With r2SCAN+D4, we obtain for BaAgIBr2 (C2/m) a hole eff. mass (directional harmonic avg.) of 0.945 m₀ and a frequency of the highest optical mode at Γ in the computed cell of 148.7 cm-1.

With HSE06 hybrid DFT, we obtain for Be2Si2BiSb3 (C2) a hole eff. mass (directional harmonic avg.) of 0.163 m₀ and an alloy formation enthalpy from the I-42d parent compounds BeSiSb2 and BeSiBi2 of 1.277 meV per atom.

With AM05, we obtain for BaBO3 (P1) (remark: doubtful) a hole eff. mass (directional harmonic avg.) of 3.592 m₀.

Calculations on Lu2Ti2O7 (C2/m) with DFT (PBEsol) yield a hole eff. mass (directional harmonic avg.) of 1.288 m₀, a polycrystalline shear modulus in the Voigt-Reuss-Hill approximation of 42.79 GPa, an isotropic Young's modulus in the Voigt–Reuss–Hill (VRH) scheme of 116.1 GPa, a VRH Poisson's ratio of 0.357, an isotropic aggregate V_P of 5.664 km s⁻¹ and an aggregate shear-wave velocity V_S of 2.672 km s⁻¹.

With DFT (PBEsol), we obtain for CuInSiS4 (I-4) (remark: doubtful: two programs disagree under PBEsol) a hole eff. mass (directional harmonic avg.) of 1.304 m₀.

With DFT (PBEsol), we obtain for CaPbGa2O5 (Cm) a hole eff. mass (directional harmonic avg.) of 1.241 m₀, a polycrystalline shear modulus in the Voigt-Reuss-Hill approximation of 49.63 GPa, an isotropic Young's modulus in the Voigt–Reuss–Hill (VRH) scheme of 132.0 GPa, a frequency of the highest optical mode at Γ in the computed cell of 732.1 cm-1, an alloy formation enthalpy from the Ima2 parent compounds Ca2Ga2O5 and Pb2Ga2O5 of 14.94 meV per atom and a VRH Poisson's ratio of 0.330.

With mTASK, we obtain for Rb2AuBr (R3m) (remark: doubtful) a hole eff. mass (directional harmonic avg.) of 5.695 m₀.

With HISS, we obtain for CdGa2SnAs4 (I-42m) a hole eff. mass (directional harmonic avg.) of 0.126 m₀.

Calculations on ScY2AlN4 (I-4) with r2SCAN meta-GGA yield a hole eff. mass (directional harmonic avg.) of 1.362 m₀.

With r2SCAN meta-GGA, we obtain for GaAl3InBAs6 (Cm) a hole eff. mass (directional harmonic avg.) of 0.242 m₀, a frequency of the highest optical mode at Γ in the computed cell of 566.2 cm-1 and an alloy formation enthalpy from the Cm parent compounds GaAl4BAs6 and GaIn4BAs6 of 19.17 meV per atom.

With DFT-LDA, we obtain for AgPbBr3 (Pm) (remark: doubtful) a hole eff. mass (directional harmonic avg.) of 1.027 m₀.

Calculations on PbLaAuSeTe2 (Cmcm) with TASK yield a hole eff. mass (directional harmonic avg.) of 0.545 m₀.

Calculations on Mg2Ge2P3N (C2) with DFT (PBEsol) (remark: doubtful) yield a hole eff. mass (directional harmonic avg.) of 0.827 m₀.

Calculations on Li4GaBr5 (I4/m) with DFT (PBEsol) yield a hole eff. mass (directional harmonic avg.) of 0.433 m₀, a polycrystalline shear modulus in the Voigt-Reuss-Hill approximation of 14.33 GPa, an isotropic Young's modulus in the Voigt–Reuss–Hill (VRH) scheme of 36.49 GPa, a VRH Poisson's ratio of 0.273 and an isotropic aggregate V_P of 3.505 km s⁻¹.

Calculations on CsHSe (P21/m) with SG4 yield a hole eff. mass (directional harmonic avg.) of 0.965 m₀.

Calculations on CsLuInF7 (Amm2) with DFT (PBEsol) (remark: doubtful) yield a hole eff. mass (directional harmonic avg.) of 5.563 m₀.